Rb2UO4 (space group I4/mmm), (100) surface, 10.8 Å film; r2SCAN; CBM depth below vacuum: 2.5 eV